First-principles data

* Mg5O6V [C2/m], (010) surface, 13.4 Å film: mBEEF work function 3.3 eV
* BCuSc [Cmcm], (100) surface, 6.8 Å film: PBEsol work function 4.0 eV